DFT results

We ran ensemble Monte Carlo (on r²SCAN's valleys corrected by HSE06) on CuPt-ordered In0.5Ga0.5P (R3m, rhombohedral) (bands: hse06, direction: fastest, kelvin: 300, field: 20, length: 50) and found that its electron ⟨v⟩ over the first 50 nm travelled at F = 20 kV/cm is 1.92 10⁷ cm/s and its electron mobility parallel to the electric field (Monte Carlo) is 3800 cm² V⁻¹ s⁻¹.